DFT results

CuFeO$_{2}$ (space group Pna2$_{1}$, No. 33) by r2SCAN+U with independent particles and r2SCAN+U's gap, at long wavelengths => zero-frequency birefringence at the independent-particle level 0.284, long-wavelength refractive index (IPA) 2.79
Na$_{3}$Cu$_{3}$SeS$_{2}$ (space group Pmmn, No. 59) by r2SCAN+rVV10 with independent particles and HSE06's gap, at long wavelengths => zero-frequency birefringence at the independent-particle level 0.027, long-wavelength refractive index (IPA) 2.47
CsGaSnS4 (space group P2/c) by r2SCAN+rVV10 with independent particles and HSE06's gap, at long wavelengths => zero-frequency birefringence at the independent-particle level 0.012, long-wavelength refractive index (IPA) 2.08
Li2ZnIn4Se4S2 (space group P-3m1) by r2SCAN with independent particles and HSE06's gap, at long wavelengths => zero-frequency birefringence at the independent-particle level 0.100, long-wavelength refractive index (IPA) 2.57
CuScO$_{3}$ (space group Pnma, No. 62) by r2SCAN+U+rVV10 with independent particles and r2SCAN+U+rVV10's gap, at long wavelengths => zero-frequency birefringence at the independent-particle level 0.107, long-wavelength refractive index (IPA) 3.21
BaMg$_{2}$P$_{2}$ (space group P$\bar{3}$m1, No. 164) by r2SCAN with independent particles and G0W0's gap, at long wavelengths => zero-frequency birefringence at the independent-particle level 0.051, long-wavelength refractive index (IPA) 2.59
NaCr2RhO8 (space group C2/m) by r2SCAN+U with independent particles and r2SCAN+U's gap, at long wavelengths => zero-frequency birefringence at the independent-particle level 0.369, long-wavelength refractive index (IPA) 2.74
Ba2CuO3 (space group Cmcm) by r2SCAN+U with independent particles and r2SCAN+U's gap, at long wavelengths => zero-frequency birefringence at the independent-particle level 0.322, long-wavelength refractive index (IPA) 2.32
DyHS (space group P4/nmm, No. 129) by r2SCAN+rVV10 with independent particles and HSE06's gap, at long wavelengths => zero-frequency birefringence at the independent-particle level 0.055, long-wavelength refractive index (IPA) 2.67
Ga$_{8}$Ge$_{2}$As$_{8}$H$_{9}$Cl$_{8}$F (space group P3m1, No. 156) by r2SCAN with independent particles and HSE06's gap, at long wavelengths => zero-frequency birefringence at the independent-particle level 0.470, long-wavelength refractive index (IPA) 2.34
YGeSiH$_{4}$BrF$_{2}$ (space group P2/m, No. 10) by r2SCAN with independent particles and HSE06's gap, at long wavelengths => zero-frequency birefringence at the independent-particle level 0.257, long-wavelength refractive index (IPA) 1.83
Ca2AuO3 (space group C2/m) by r2SCAN with independent particles and HSE06's gap, at long wavelengths => zero-frequency birefringence at the independent-particle level 0.566, long-wavelength refractive index (IPA) 2.47